DFT results

r²SCAN run on BeZrHfGe3Se (space group Cmcm) finished: total magnetic moment per atom = 0.00 Bohr magnetons per atom
r2SCAN+rVV10 run on Al2Os2Ru3FeMgSi7 (space group P-1) finished: total magnetic moment per atom = 0.00 Bohr magnetons per atom
r²SCAN run on SnNi2AgTe2 (space group P6_3/mmc) finished: total magnetic moment per atom = 0.00 Bohr magnetons per atom
r²SCAN run on Cd3SrGeS6 (space group Cc) finished: total magnetic moment per atom = 0.00 Bohr magnetons per atom
HSE06 run on delafossite InCuO2 finished: total magnetic moment per atom = 0.00 Bohr magnetons per atom
r2SCAN+rVV10 run on Bi5Pt2 (space group C2/c) finished: total magnetic moment per atom = 0.00 Bohr magnetons per atom
HSE06 run on Li4Na2SbAs (space group I4_1/amd) finished: total magnetic moment per atom = 0.00 Bohr magnetons per atom
r²SCAN run on LuHf2ZrC2N2 (space group Pmma) finished: total magnetic moment per atom = 0.00 Bohr magnetons per atom